First-principles data

Q: What does binary-encounter-Bethe (BEB) theory on G0W0 levels//ωB97X-D3(BJ) give for gaseous TeCl(NMe2) (name: chloro(dimethylamido)tellurium) (remark: not checked against measurements)?
A: The electron energy at the peak of the ionisation cross section is 66 eV.

Task: estimate the binary-encounter-Bethe (BEB) theory on G0W0 levels//ωB97X-D3(BJ) result for gaseous Ga(MeCp) (name: (methylcyclopentadienyl)gallium) (remark: not checked against measurements).
Answer: electron energy at the peak of the ionisation cross section 70 eV

Task: estimate the binary-encounter-Bethe (BEB) theory on Hartree-Fock orbitals with an ωB97M-V threshold result for gaseous S(NEtMe)2 (name: bis(ethylmethylamido)sulfur) (remark: not checked against measurements).
Answer: electron energy at the peak of the ionisation cross section 75 eV

Q: What does binary-encounter-Bethe (BEB) theory on G0W0 levels//ωB97X-D3(BJ) give for gaseous MgCl(OEt) (name: chloro(ethoxo)magnesium) (remark: not checked against measurements)?
A: The electron energy at the peak of the ionisation cross section is 71 eV.

Task: estimate the binary-encounter-Bethe (BEB) theory on G0W0 levels//ωB97X-D3(BJ) result for gaseous InH2(SMe) (name: dihydrido(methanethiolato)indium) (remark: not checked against measurements).
Answer: electron energy at the peak of the ionisation cross section 66 eV

Q: What does binary-encounter-Bethe (BEB) theory on G0W0 levels//ωB97X-D3(BJ) give for gaseous S(OiPr)2 (name: diisopropoxosulfur) (remark: not checked against measurements)?
A: The electron energy at the peak of the ionisation cross section is 76 eV.

Q: What does binary-encounter-Bethe (BEB) theory on G0W0 levels//ωB97X-D3(BJ) give for gaseous SnCl2(NHMe2) (name: dichloro(dimethylamine)tin) (remark: not checked against measurements)?
A: The electron energy at the peak of the ionisation cross section is 66 eV.

Task: estimate the binary-encounter-Bethe (BEB) theory on G0W0 levels//ωB97X-D3(BJ) result for gaseous PMe2Ph (name: dimethyl(phenyl)phosphine) (remark: not checked against measurements).
Answer: electron energy at the peak of the ionisation cross section 68 eV

Q: What does binary-encounter-Bethe (BEB) theory on G0W0 levels//ωB97X-D3(BJ) give for gaseous Si(OMe)3(Me-amd) (name: (N,N'-dimethylacetamidinato)trimethoxysilane) (remark: not checked against measurements)?
A: The electron energy at the peak of the ionisation cross section is 78 eV.

Task: estimate the binary-encounter-Bethe (BEB) theory on G0W0 levels//ωB97X-D3(BJ) result for gaseous AsH2(NEt2) (name: (diethylamino)arsine) (remark: not checked against measurements).
Answer: electron energy at the peak of the ionisation cross section 69 eV

Task: estimate the binary-encounter-Bethe (BEB) theory on G0W0 levels//ωB97X-D3(BJ) result for gaseous SeHPh (name: hydrido(phenyl)selenium) (remark: not checked against measurements).
Answer: electron energy at the peak of the ionisation cross section 68 eV

Task: estimate the binary-encounter-Bethe (BEB) theory on G0W0 levels//ωB97X-D3(BJ) result for gaseous CF3CN (name: trifluoroacetonitrile) (remark: not checked against measurements).
Answer: electron energy at the peak of the ionisation cross section 109 eV

Q: What does binary-encounter-Bethe (BEB) theory on G0W0 levels//ωB97X-D3(BJ) give for gaseous IF5 (name: iodine pentafluoride) (remark: not checked against measurements)?
A: The electron energy at the peak of the ionisation cross section is 112 eV.

Task: estimate the binary-encounter-Bethe (BEB) theory on G0W0 levels//ωB97X-D3(BJ) result for gaseous SiH3(OH) (name: silanol) (remark: not checked against measurements).
Answer: electron energy at the peak of the ionisation cross section 76 eV

Q: What does binary-encounter-Bethe (BEB) theory on G0W0 levels//ωB97X-D3(BJ) give for gaseous Ge(GeH3)Cl3 (name: trichloro(germyl)germane) (remark: not checked against measurements)?
A: The electron energy at the peak of the ionisation cross section is 64 eV.

Q: What does binary-encounter-Bethe (BEB) theory on Hartree-Fock orbitals with an ωB97M-V threshold give for gaseous Sn(dmae)2 (name: bis(2-dimethylaminoethoxo)tin) (remark: not checked against measurements)?
A: The electron energy at the peak of the ionisation cross section is 77 eV.